First-principles data

According to rev-vdW-DF2, the surface reaction CHOH_ads → HCO_ads + H_ads on single-crystal Ru(10-15) has an O–H distance in the transition state, breaking bond of 1.39 Å, a magnitude of the TS imaginary frequency with the slab atoms held fixed of 1307 cm-1, a net Bader charge on the adsorbate in the activated complex of -0.49 e and a zero-point energy correction to the forward activation energy of -0.21 eV.
At the r2SCAN + defect scattering theory level, Rh on Ni's site in NiSi (Pnma) (remark: not checked against measurements) shows an average residual resistivity per at.% over crystal directions, dilute limit of 3.41 μΩ cm per at.%, an a-axis residual resistivity per atomic percent in the dilute limit of 3.22 μΩ cm per at.%, a dilute-limit defect resistivity per at.% for current along b of 2.55 μΩ cm per at.% and a residual resistivity increase per at.% of defects along [001], dilute limit of 4.46 μΩ cm per at.%.
According to DFT-r2SCAN, (100) cleavage of SrTiO3 (strontium titanate) (Pm-3m) (cubic perovskite structure, cut between atomic planes 1.95 Å apart, with Sr and O outermost on one side and Ti and O on the other) (remark: not checked against measurements; in r2SCAN the structure is unstable, or nearly so, even before it's strained; may depend on the slab's thickness) has a relaxed work of separation W_sep in the 1×1 surface cell (both surfaces combined) of 2.45 J m⁻², an unrelaxed work of separation (both surfaces combined) of 2.85 J m⁻² and an unrelaxed cleavage energy per broken bond of 0.54 eV.
According to LC-ωPBE-D3(BJ)/SMD//B3LYP-D4, the breaking of the Ge-F bond on acid hydrolysis of the [GeF4-F]⁻ anion by H3O⁺ in water (3 additional explicit H₂O, etchant at 1 mol L⁻¹, associative reaction path) (remark: this method missed its lab check; a structure keeps a stray imaginary mode) has a first transition-state free energy referenced to the reactants at infinite separation (germanium–oxygen bond formation, 25 °C) of 39.0 kJ mol⁻¹.
According to DFT-r2SCAN, CuInPt2 (P4/mmm) (relaxed using the r2SCAN functional) has a ρ₀λ product along a (constant mean free path approximation) of 18.3 ×10⁻¹⁶ Ω m², a resistivity–mean free path product for transport along c, constant-λ approximation of 11.4 ×10⁻¹⁶ Ω m² and a ρ×λ figure of merit (constant mean free path, from the isotropic average of the conductivity tensor) of 15.2 ×10⁻¹⁶ Ω m².
At the r2SCAN+rVV10 level, substitutional Si on the Hf site in freestanding 1T-HfS2 monolayer (remark: not checked against measurements) shows a formation energy when neutral (from diamond-structure Si and hcp Hf) of 4.32 eV.
According to r2SCAN+rVV10, a Si atom (in C3H9Si; bonded to 3 C, and to O of the surface) of the adsorbed product of the step O-H* + SiMe3Cl → O-SiMe3* + HCl on hydroxylated (-111) face of monoclinic-phase HfO2 bearing 2.3 terminal and 2.3 bridging OH groups per square nanometer (θ = 0.76 nm⁻²) (remark: the product may have lower forms) has a distance from Si to its nearest bonded C neighbour of 1.86 Å, a maximum bond distance r_max(Si–C) of 1.88 Å, a r(Si_ads–O_surf) of 1.63 Å and a height h above the top non-H atom of the adsorbate-free slab of 1.4 Å.
According to RPBE//rev-vdW-DF2, the reaction Ni(CH3C(O)CC(CH3)O)* → Ni* + CH3C(O)CC(CH3)O* on Al/Ni-terminated NiAl(110) (remark: no saddle was found on the path) has a forward barrier on the proposed reaction coordinate, measured from the adsorbed reactant of 0.43 eV.
According to DFT-r2SCAN, an O atom (bonded to 3 In and 1 Zn; 3.27 Å from the defect) at an O vacancy holding one H (charge +1; as H on metal; the missing O was bonded to 4 In; nearest metals In at 2.2 Å, In at 2.2 Å, In at 2.3 Å, In at 2.3 Å and In at 3.4 Å) in amorphous In-Ga-Zn oxide (In:Ga:Zn = 10:1:1) (remark: not checked against measurements; a learned potential made the glass; without the cell's charged background, about 0.2 eV higher per unit of positive charge; with the core hole its sign may differ) has an initial-state ΔBE(O 1s) vs. the O mean in the defect-free film of 0.13 eV and an O 1s BE shift (initial state only, same atom, defective minus pristine) of 0.02 eV.
At the ωB97X-D3(BJ) level, gaseous RuI2(CO)3⁺ (doublet, rearranged, cation of: tricarbonyldiiodoruthenium) shows a ZPVE of 0.754 eV.
At the r2SCAN+rVV10 level, HfCp(NMe2)3 adsorbed on amorphous SiO2 with 4.1 F per nm² (coverage 0.69 per nm², intact) (remark: not checked against measurements; one small patch, and a learned potential made the glass; the surface is metastable, as it has a lower form) shows an Ead (negative values indicate attraction to the surface) of -1.14 eV.
According to harmonic transition-state theory on RPBE//rev-vdW-DF2, the dissociation of adsorbed CHCO into adsorbed CHC and O on CH3C-precovered Rh(111) (6.0 CH3C per nm²) (cell cross-section 1.01 nm^2) has a decadic logarithm of the forward rate coefficient in s⁻¹ at 200 °C of -14.9, a decadic logarithm of the forward rate coefficient in s⁻¹ at 300 °C of -10.0, a decadic logarithm of the forward rate coefficient in s⁻¹ at 400 °C of -6.6 and a common logarithm of the rate constant of the back reaction in s⁻¹ per site, at 300 °C and unit coverages of -0.3.
According to PBE0-D3(BJ), the gas-phase reaction Zr(OMe)4 + NH3 → Zr(NH2)(OMe)3 + MeOH (remark: not checked against measurements) has a reaction enthalpy at 298 K of 75.8 kJ mol⁻¹ and a reaction entropy at 298 K and 1 bar of 34 J/(mol K).
At the RPBE//rev-vdW-DF2 level, Br loss from SiBr3CH3* to give SiBr2CH3* and Br* on the Si-terminated (210) facet of TiSi (axis convention b < c < a) (remark: not checked against measurements) shows a reaction energy with each species adsorbed separately of -1.27 eV.
At the rev-vdW-DF2 level, PhSH adsorbed on bare Mo(110) (coverage 0.89 per nm², intact) (remark: the same calculation in r2SCAN+rVV10 missed its lab check; at best metastable, as a reacted form is lower in r2SCAN+rVV10) shows an Ead (negative values indicate attraction to the surface) of -3.44 eV.
According to r2SCAN-D4//ωB97X-D3(BJ), the reaction Ru(O2CH)3(g) + e⁻ → Ru(O2CH)2⁺(g) + O2CH⁻(g) + e⁻ (remark: not checked against measurements) has a 0 K thermochemical threshold energy of 8.50 eV.
At the DFT-HSE06 level, interstitial N (N_i) in HfZrO4 (HZO) (Pc) (polar orthorhombic phase, Hf and Zr in alternate (001) planes, charge -2, spin 1/2, about C1 symmetry, nucleus: O with 1 Zr at 2.05 Å and 2 Hf at 2.06 to 2.19 Å, 2.44 Å from the atom with the most spin) (remark: this charge is never the stable one) shows a p contribution to the site's PAW-sphere spin magnetisation of 0.033 electrons.
At the DFT (LDA) level, Hf0.5Zr0.5O2 in the polar orthorhombic Pca2_1 structure with Sc replacing 6.25% of the cations and O vacancies on 1.56% (compensating) and 3.12% (uncompensated) of the O sites (zero stress, one Hf15Zr15Sc2O61 SQS supercell, coherent switching path through the t-phase) (remark: the same calculation in r2SCAN+rVV10 missed its lab check; real films switch at far lower fields) shows an intrinsic coercive field from max. dE/dP along the path, forward switching of 9.9 MV/cm and a homogeneous-switching coercive field from the path's steepest slope, backward of 9.8 MV/cm.
At the ωB97X-D3(BJ) level, the transition state of the gas-phase silylation Pt(MeCp)(CH3)3 + SiH4 → Pt(SiH3)(CH3)3 + MeCpH (singlet path; MeCpH: 1-methylcyclopentadiene) shows a magnitude of the imaginary vibrational frequency of 1091 cm-1, an internuclear distance R(Pt–H) of the additional bond between the two reactant fragments of 1.75 Å, a Mayer bond index of the additional Pt–H bond joining the two reactants of 0.31, an internuclear distance R(C–Si) of the additional bond between the two reactant fragments of 4.52 Å, a Mayer bond index of the additional C–Si bond joining the two reactants of 0.13 and a total Hirshfeld charge of the reactant 1 fragment of 0.10 e.
At the ωB97M-V//ωB97X-D3(BJ) level, the gas-phase dissociation RuMe2⁺ → RuMe + CH3⁺ (remark: not checked against measurements) shows a dissociation energy at 0 K of 4.65 eV.
At the ωB97M-V//ωB97X-D3(BJ) level, the H⁻ + CI2 dissociation channel of isolated CHI2⁻ (remark: not checked against measurements) shows a dissociation energy at 0 K of 5.06 eV.
At the DFT (LDA) level, single-layer SnSe with the SnS-type structure (coherent single-domain switching under +2% biaxial strain, lattice vectors fixed) (remark: not checked against measurements) shows a polarization switching barrier of 1.16 meV per 4-atom cell.
At the DFT (LDA) level, wurtzite AlN with Mg on 16.7% of the cation sites and V on 8.33% of the cation sites (stress-free, one quasi-random Al36Mg8V4N48 cell, uniform polarization reversal through the layered hexagonal structure) (remark: not checked against measurements) shows a polarization switching barrier of 113.3 meV per formula unit, an end-point energy difference of the switching path (final minus initial) at fixed dopant arrangement of 6.6 meV per formula unit and a half of the polarisation reversal 2P_s along the c-axis of 132.0 μC/cm².
According to DFT-r2SCAN, an O atom (bonded to 2 In and 2 Ga; to 2 In and 1 Ga without the defect; 2.61 Å from the defect) at an O vacancy holding one H (charge -1; as H on metal; the missing O was bonded to 1 In, 1 Ga and 1 Zn; nearest metals Ga at 1.7 Å, Zn at 1.9 Å, Zn at 2.9 Å, In at 3.2 Å and In at 3.6 Å) in low-density amorphous InGaZnO4 (5.24 g/cm³) (remark: not checked against measurements; a learned potential made the glass; it may ionize in a larger cell; metals trap two of the electrons, and in HSE06 such forms are almost never as stable as charge +1; without the cell's charged background, about 0.2 eV higher per unit of positive charge; with the core hole its sign may differ) has an initial-state ΔBE(O 1s) vs. the O mean in the defect-free film of -0.22 eV and an O 1s BE shift (initial state only, same atom, defective minus pristine) of -0.09 eV.